{"compound": "gaseous NbF5(OH2)", "system": "name: aquapentafluoroniobium", "method": "ωB97X-D3(BJ)", "shortest center-to-ligand Nb-F distance [Å]": 1.832, "maximum Nb–F distance (central atom to ligand) [Å]": 1.880, "r(Nb-O) [Å]": 2.294, "minimum F-Nb-F angle [degrees]": 88, "maximum F–Nb–F valence angle [degrees]": 168, "minimum F-Nb-O angle [degrees]": 76}